| formula | system | method | remark | result |
|---|---|---|---|---|
| SiCl$_3$ on the Ni/Si-terminated NiSi(010) surface (b < a < c setting) | - | r²SCAN+rVV10//rev-vdW-DF2 | the same calculation in rev-vdW-DF2 missed its lab check | energy of formation from HCl(g), SiH$_4$(g) and H$_2$(g) -3.73 eV |
| CF$_3$CO adsorbed on Rh(111) already carrying 4.0 I adatoms per square nanometre | surface cell area 1.01 nm² | r²SCAN+rVV10//rev-vdW-DF2 | the same calculation in rev-vdW-DF2 missed its lab check on clean surfaces; the slab's lower magnetic state isn't used | formation energy ΔE$_f$ with respect to gaseous H$_2$O, CH$_4$, HF and H$_2$ 3.89 eV; E$_{ads}$ − E$_{ads}$(clean surface), positive if weaker 0.19 eV |
| adsorbed Mo(CH$_2$CHCHCH$_2$)(CH$_2$CHCCH$_2$) on Mo(110) | - | optB88-vdW//rev-vdW-DF2 | the same calculation in rev-vdW-DF2 missed its lab check | ΔE$_f$ (vs. Mo(s), CH$_4$(g), H$_2$(g)) 5.52 eV |
| Ru(CH$_3$)F$_4$ on Al-terminated RuAl(100) | - | rev-vdW-DF2 | this method missed its lab check | formation energy ΔE$_f$ with respect to solid ruthenium and gaseous CH$_4$, HF and H$_2$ -3.92 eV |
| interstitial H near the interface of SiO2 on 4H-SiC(1-100) | 1.8 Å into the amorphous SiO2 from interface 1, bonded to 1 O at charge +1, bonded to 1 O at charge -1, Fermi level at the VBM of 4H-SiC, against H2 molecules | r2SCAN meta-GGA | one site in one model; not checked against measurements | formation energy of the +1 charge state -0.51 eV |
| adsorbed CH$_3$CHC(O)CHCCHC on Ru(0001) | - | optB88-vdW//rev-vdW-DF2 | the same calculation in rev-vdW-DF2 missed its lab check | energy of formation from CH$_4$(g), H$_2$O(g) and H$_2$(g) 5.92 eV |
| Cl_O defect in a-In-Ga-Zn-O with a cation ratio of In:Ga:Zn = 5:1:3 | O site originally coordinated by Ga (1.88 Å) and three In (2.16, 2.18, 2.23 Å), E$_F$ at the CBM, referenced to ½Cl$_2$ and ½O$_2$ | r2SCAN meta-GGA | a learned potential made the glass; not checked against measurements; one site in one model | energy required to form the defect in charge state +1 2.40 eV |
| Cl_O defect in a-In-Ga-Zn-O with a cation ratio of In:Ga:Zn = 2:1:2 | n-type limit (E$_F$ at the CBM), chemical potentials set by ½Cl$_2$ and ½O$_2$, original first shell of the O site: Zn at 1.98 Å, In at 2.08 and 2.09 Å | HSE06 (relaxed in HSE06) | a learned potential made the glass; not checked against measurements; one site in one model | energy required to form the defect in charge state +1 1.25 eV |